compound; system; theory; calculated band gap [eV]; lab value
NiAs-type PtSn; uniaxial strain ∥ [112̄0]: -3%; r2SCAN; 0.00; unstrained PtSn (B8_1, P63/mmc): band gap 0 eV (a metal, no gap)